r2SCAN gives ordered Ga0.5Al1.5O3 in R3 a hole effective mass (harmonic mean over directions) of 1.791 m_0.